formula & space group & system & method & remark & magnetic moment [μB/atom] & observed \\
\hline
CeAuSn & P6$_{3}$mc & +2% [0001] uniaxial strain, lateral dimensions fixed & PBEsol & - & 0.33 & - \\
Ca$_{3}$MnO$_{4}$ & C2/m & biaxial ε$_{∥}$ = -0.5%, (010) plane & LDA+U & - & 0.62 & - \\
α-MoCl$_{3}$ & C2/m & biaxial ε$_{∥}$ = -2.4%, (001) plane & HSE06@PBE & - & 0.00 & - \\
MnFeCoNi$_{5}$ & Pmm2 & - & PBEsol & - & 1.30 & - \\
K$_{3}$Na$_{3}$CoO$_{4}$ & P6$_{3}$mc & - & r2SCAN & - & 0.27 & - \\
NbCoCu & Imma & [001] axis strained uniaxially by -2.4% & PBEsol & doubtful & 0.10 & - \\
TaCo$_{2}$Al & P4/mmm & AFM stacking of FM (110) layers & PBEsol & - & 0.00 & TaCo2Al (L2_1, Fm-3m): saturation moment per atom = 0.375 μB \\
ordered CeTe$_{0.5}$S$_{0.5}$ & P4/mmm & biaxial ε$_{∥}$ = -1%, (100) plane & PBEsol & doubtful & 0.30 & - \\
GdAuAl$_{3}$ & I4mm & - & PW91 & - & 1.40 & - \\
CoRu & R-3m & - & PBEsol & not the ground state; doubtful & 0.28 & - \\
TaNbMo2Co8 & P3m1 & +1% uniaxial strain along [1-100] & PBEsol & doubtful & 0.12 & - \\
tetragonal PrPd2Sb2 & No. 139 & constrained to the PrNi2Sb2 lattice & PBE & - & 0.46 & - \\